[r2SCAN+rVV10] clean Ta(110) surface, surface Ta atom (bonded to 2 H and 10 Ta, and to P of the adsorbate; 0.2 Å above the adsorbate-free surface's top heavy atom) beside reacted PH3 (split into P (on Ta) and 3 × H (on Ta)), areal coverage of 0.81 per square nanometer (remark: other products may be lower): shortest Ta–H bond length = 2.05 Å, largest bond length d(Ta–H) = 2.06 Å, min. Ta-Ta bond distance = 2.84 Å, largest bonded Ta–Ta distance = 3.42 Å, d(Ta–P_ads) = 2.93 Å